the gas-phase reaction ZnFCl → ZnCl + F was studied in a collision-limit estimate on r2SCAN-D4//PBE0-D3(BJ) (remark: not checked against measurements), where its maximum possible log10 k∞ at 200 °C, k∞ in s⁻¹ equals -38.0, its maximum possible log10 k∞ at 300 °C, k∞ in s⁻¹ equals -28.4 and its maximum possible log10 k∞ at 400 °C, k∞ in s⁻¹ equals -21.7. Within r2SCAN with HSE06 band edges, substitutional Pt on the Si site (PtSi) in α-trisilicon tetranitride (6c site, 4 N neighbors, mean distance 1.74 Å, chemical potentials giving the lowest formation energy: Δμ(Pt) = -0.36 eV, Δμ(Si) = -1.6 eV (elemental references)) (remark: not checked against measurements) is found to have an energy of formation for net charge +2 with the electron chemical potential at the VBM of 5.02 eV, an energy of formation for net charge +1 with the electron chemical potential at the VBM of 5.61 eV, an energy of formation for net charge 0 with the electron chemical potential at the VBM of 7.17 eV, an energy of formation for net charge -1 with the electron chemical potential at the VBM of 9.84 eV, an energy of formation for net charge -2 with the electron chemical potential at the VBM of 13.63 eV and a formation energy for EF in the middle of the band gap of 6.77 eV. The reaction Ru(dmpd)2 → Ru(dmpd)* + dmpd* (with further changes of bonds; Ru(dmpd)2 = bis(2,4-dimethylpentadienyl)ruthenium) on clean C54-TiSi2(001) surface (1.57 nm² periodic slab, gas held at 10 Pa) was studied in transition-state theory on optB88-vdW//r2SCAN+rVV10 (remark: r2SCAN+rVV10 missed its lab check on sticking probabilities; a higher saddle may lie on the way; crowded by its periodic images; includes a rearrangement of the surface; other bonds change too; the adsorbed molecule has a nearly broken bond; the product can fall back, so it assumes a further step that takes 1 s; the saddle may be that of another motion; the slab has a lower form; with estimated vibrations), where its log10(r_net / s⁻¹) per site at 150 °C, competing reactions neglected equals -6.7, its log10(r_net / s⁻¹) per site at 250 °C, competing reactions neglected equals -3.2, its log10(r_net / s⁻¹) per site at 350 °C, competing reactions neglected equals -1.1 and its log10(r_net / s⁻¹) per site at 450 °C, competing reactions neglected equals -0.9. An In atom (bonded to 6 O; 3.42 Å from the defect) at interstitial H (charge -1; as H on metal; nearest metals Zn at 1.7 Å, In at 1.8 Å, Zn at 2.9 Å, Ga at 3.2 Å and In at 3.4 Å) in a-InGaZnO4 (cooling rate 270 K/ps) was studied in r²SCAN (remark: not checked against measurements; a learned potential made the glass; usually not the lowest form at this charge; includes a lasting rearrangement of the glass; without the cell's charged background, about 0.2 eV higher per unit of positive charge; with the core hole its sign may differ), where its initial-state In 1s binding energy relative to the average for indium in the defect-free film equals 0.41 eV and its initial-state chemical shift of the In 1s XPS binding energy from the same atom's defect-free value equals -0.08 eV. Within rev-vdW-DF2, the surface reaction Al(N(CH3)2)2F(ads) → Al(N(CH3)2)F(ads) + N(CH3)2(ads) on Al3Ta(110) with Al termination (remark: this method missed its lab check) is found to have an Ea from the adsorbed reactant of 0.99 eV and an apparent activation energy relative to the gas-phase reactant of -2.11 eV. Within RPBE//rev-vdW-DF2, the reaction Ru(hfac)* → Ru(CF3C(O)CC(CF3)O)* + H* on Ru(0001) (hfac: hexafluoroacetylacetonate) (remark: this method puts whole depositions too far uphill) is found to have a ΔE of reaction with adsorbates at infinite separation of -0.29 eV. The reaction MoCp2H2 → MoH(C5H5)2* + H* (MoCp2H2 = bis(cyclopentadienyl)dihydridomolybdenum) at a full inhibitor layer of acetic acid (bound by AcOH → C2H3O* + O* + ½ H2; 3.9 per nm²), less one molecule per cell, on bare (110) face of molybdenum (1.54 nm² periodic slab, gas held at 10 Pa) was studied in transition-state theory on r2SCAN+rVV10 (remark: not checked against measurements; a higher saddle may lie on the way; an unconfirmed saddle; assumes that the H is carried off; the inhibitors move aside, over an unknown barrier; with estimated vibrations), where its log10(r_net / s⁻¹) per site at 150 °C, competing reactions neglected equals 4.1, its log10(r_net / s⁻¹) per site at 250 °C, competing reactions neglected equals 4.1 and its log10(r_net / s⁻¹) per site at 350 °C, competing reactions neglected equals 3.9. Within LAK on r2SCAN geometries, SnO2 (P42/mnm) heavily doped with Sb to 1.1×10²¹ cm⁻³ (4.17% substitution of Sn) (periodic neutral impurities, r2SCAN lattice of the undoped host, spin-orbit coupling neglected) (remark: the same calculation in HSE06 missed its lab check) is found to have a calculated ΔEg (undoped host, same electron density, jellium background) of -0.002 eV, a blue shift of the absorption edge of the undoped host at the same electron concentration in jellium of 1.446 eV, a conductivity effective mass of the undoped host with an equal electron concentration in jellium of 0.407 m₀ and an unscreened plasma frequency of the undoped host with the same number of electrons in a jellium background of 1.97 eV. Within r2SCAN+rVV10, a shorted FeCAP made of (001)-oriented Pca21 Hf0.5Zr0.5O2 and (0001)-oriented, nitrogen-terminated WN electrodes (8 cation planes thick, ordered alloy, NiAs-type WN strained to fit the film, abrupt single-domain model, polarization counted from cubic fluorite, planes counted from the interface that the polarization points away from) (remark: not checked against measurements; the electrode is strained by up to 7.2%; the relaxation didn't fully converge; an electrode reconstructed) is found to have a mean cation Bader charge q_Bader in cation plane 7 of 2.67 e and a mean cation Bader charge q_Bader in cation plane 8 of 2.58 e. the second transition state in the aqueous cleavage of the Si-N bond of Si(NH2)3-N(SiH3)2 (a cluster model of silicon nitride) by F⁻ with NH4⁺ (3 further explicit waters, etchant at 1 mol/L, its parts already together, associative path; at this point: H transfer) was studied in B3LYP-D4/C-PCM, where its Si–N_LG distance (LG: leaving group) equals 1.775 Å and its imaginary frequency (absolute value) equals 644 cm^-1. Within rev-vdW-DF2 on r2SCAN+rVV10 geometries, isolated Ta atom on defective free-standing ML GaS (one V_S, upper face) (remark: the same calculation in r2SCAN+rVV10 missed its lab check; the top is a crossing of two electronic states) is found to have a transition-state energy relative to the isolated atom, for passage through the sheet of -2.25 eV and an energy relative to an adatom on the pristine sheet at the transition state for passing through of 0.94 eV. Within GGA-PBEsol, a single Ir adatom on 4H-SiC(0001), with one H on each top Si atom (remark: the same calculation in r2SCAN+rVV10 missed its lab check on metal adatoms; the adatom is metastable, as it's lower once it enters or rearranges the surface; it has partly or wholly broken a bond of the surface) is found to have an adatom adsorption energy E_ads (gas-phase atom as zero, negative if bound) of -5.223 eV. An O interstitial neighboring an O interstitial (O_i–O_i) in HfZrO4 (hafnium zirconate) in Pc (polar orthorhombic phase, Hf and Zr in alternate (001) planes, charge -1, spin 1/2, about C1 symmetry, nucleus: O with 1 O at 1.43 Å, 2 Zr at 2.09 to 2.14 Å and 1 Hf at 2.69 Å, part of the defect, 3.09 Å from the atom with the most spin) was studied in r2SCAN on HSE06 geometries (remark: this charge is never the stable one), where its ¹⁷O CQ equals -17.4 MHz and its N↑ − N↓ in the atom's Voronoi cell equals 0.000 electrons. The reaction Si-C + NH3 → Si-NH2 + H-C of one molecule with one Si-C bond in amorphous SiOCN with 11 at.% H (Si40O40N18C10H14 model) (at one 1.89 Å bond picked for a low transition state, with the attacked Si bonded to 2 O, 1 N and 1 C, and the leaving C to 2 H and 2 Si at angles of 101°, 111° and 118° to the bond) was studied in transition-state theory on r2SCAN+rVV10 (remark: not checked against measurements; the glass is a bond-switching model; no tunnelling or back reaction), where its base-10 logarithm of the ZPE-inclusive rate prefactor in s⁻¹ at 25 °C equals 12.4, its log10 rate coefficient (s⁻¹, molecule already at the bond, 400 °C) equals 2.6, its log10 of the rate in s⁻¹, normalized per bond, at the equilibrium gas loading for 1 bar and 400 °C equals -3.6, its base-10 logarithm of the ZPE-inclusive rate prefactor in s⁻¹ at 400 °C equals 12.0, its log10 rate coefficient (s⁻¹, molecule already at the bond, 900 °C) equals 6.4 and its log10 of the rate in s⁻¹, normalized per bond, at the equilibrium gas loading for 1 bar and 900 °C equals 0.2. isolated K atom on defective free-standing ML GaSe (one V_Se, upper face) was studied in rev-vdW-DF2 on r2SCAN+rVV10 geometries (remark: the same calculation in r2SCAN+rVV10 missed its lab check), where its E_bind at the most favourable binding site, free-atom reference, positive when bound equals 1.98 eV and its energy at the most stable site relative to an adatom on the pristine sheet equals -0.72 eV. Within optB88-vdW//rev-vdW-DF2, the (100) Rh2 Si1 surface in Pnma (outer planes as cut: Rh/Si/Si/Rh at depths of 0.0/0.3/0.7/1.0 Å, axes: 5.5 × 3.9 × 7.4 Å) (remark: not checked against measurements) is found to have a surface energy γ (at mid-range chemical potentials) of 1.95 J/m^2.